DFT results

interstitial oxygen in amorphous indium zinc oxide (In:Zn = 1:1), charge -2, as an oxide ion, with O bonded to Zn at 1.89 Å, Zn at 1.93 Å, In at 2.03 Å | r2SCAN (remark: a learned potential made the glass; in a larger cell the conduction band may take its electrons) | highest harmonic frequency from a partial Hessian of the defect atoms only 653 1/cm | q_Bader of that O -1.30 e